Simulation summary

| compound | space group | system | method | result | experiment |
|---|---|---|---|---|---|
| InSe | R3m, no. 160 | +0.75% (0001) biaxial strain | PBE+D3(BJ) | lattice constant a 4.057 Å; lattice constant c 24.66 Å; density 5.493 g/cm³; mean distance to the nearest neighbour 2.662 Å; shortest distance from Se to its first shell of neighbours 2.662 Å; longest distance from Se to its first shell of neighbours 2.663 Å | unstrained InSe (rhombohedral, R3m): a = 4 Å (X-ray diffraction), density = 5.59 g/cm³ |
| Ti4AlGeC2 | P-6m2, no. 187 | - | PBE | lattice constant a 3.078 Å; lattice constant c 13.37 Å; density 4.771 g/cm³; mean distance to the nearest neighbour 2.292 Å; shortest distance from Ge to its first shell of neighbours 2.763 Å; longest distance from Ge to its first shell of neighbours 3.078 Å | - |